Calculated properties

Formula & Space group & Case & Functional & Remark & Result \\
\hline
MgHg$_2$SSe$_2$ & Cmc2$_1$, no. 36 & (010) surface plane, 10.9 Å film & DFT (LDA) & doubtful: it includes the strain energy of another functional's geometry & γ$_{surf}$ 0.4 J m⁻² \\
Zn$_2$Mo$_3$O$_8$ & P6$_3$mc, no. 186 & manganese-on-zinc substitution (6-fold site), 1 in 4 & DFT-PBEsol & doubtful: this method may have relaxed the cell to another structure than the given one & density of states within about 0.4 eV of the Fermi energy 0.175 states/eV per atom; spin polarization near the Fermi level 37.23 % \\
V$_3$Se$_4$ & C2/m, no. 12 & (010) surface plane, 8.3 Å film & HSEsol & not the ground state & magnetic moment 0.8 Bohr magnetons per atom \\
ZrTa$_7$Al$_4$C$_4$ & Cm, no. 8 & - & SevenNet-0 (machine-learned potential) & - & formation energy per atom -0.6 eV per atom \\
La$_2$CoRhO$_6$ & R$\bar{3}$, no. 148 & (11$\bar{2}$0) surface plane, 11.2 Å film & DFT (r2SCAN) & - & γ$_{surf}$ 1.2 J m⁻² \\
NiZnAs & P4/nmm & - & DFT (r2SCAN) & - & formation energy per atom -0.2 eV per atom \\
Pb$_5$Se$_3$Te$_2$ & Immm, no. 71 & (010) surface plane, 12.5 Å film & hybrid DFT (HSE06) & - & average nearest-neighbor distance 2.920 angstrom; distance between the top and bottom atomic planes of the slab 10.36 angstrom; shortest nearest-neighbor distance 2.821 angstrom \\
Au$_2$GeBi$_2$ & P$\bar{1}$, no. 2 & - & hybrid DFT (HSE06) & - & calculated bandgap energy 0.0 eV \\
Ca$_2$MgRh$_3$ & - & (10-10) film, about 10 Å thick (on the ordered crystal's own axes), with La for the outermost Ca & hybrid DFT (HSE06) & - & calculated bandgap energy 0.0 eV \\
LaYSc$_8$Ni$_{10}$ & I4/mmm, no. 139 & - & DFT (r2SCAN) & - & density of states within about 0.4 eV of the Fermi energy 0.654 states/eV per atom; energy of mixing ΔE$_{mix}$ (reference states: YSc$_4$Ni$_5$ and LaSc$_4$Ni$_5$, both in space group P4/mmm) 8.106 meV/atom \\
AlPSiS & P3m1, no. 156 & sheet, 1 layer & HSE06+BSE & - & binding energy E$_{bind}$ of the lowest momentum-direct exciton 0.717 eV; lowest bright exciton energy 2.380 eV \\
Ag$_8$In$_2$Sn & C2/m, no. 12 & - & r2SCAN+D3(BJ) & - & density of states within about 0.4 eV of the Fermi energy 0.261 states/eV per atom \\
In$_2$PAs & Pmn2$_1$, no. 31 & (110) surface plane, 8.2 Å film & HISS & - & IP 5.4 eV \\
CrRh & P4/mmm, no. 123 & (110) surface plane, 5.5 Å film & r2SCAN+rVV10 & - & work function 4.6 eV \\
KNaPdSe$_2$ & Cmc2$_1$, no. 36 & (110) surface plane, 3.6 Å film & DFT-PBEsol & - & EA 2.6 eV \\
Pb$_5$CdSe$_3$Te$_3$ & Pmm2, no. 25 & neutral tellurium on the lead site (site 1 of 5), 24-atom cell & hybrid DFT (HSE06) & doubtful: the moment doesn't fit the electron count, so bands are partly filled on this k-mesh & calculated E$_{LUMO}$ − E$_{HOMO}$ 0.000 eV; net spin magnetic moment per cell 1 μ_B; maximum atom-resolved spin moment 0.304 μ_B \\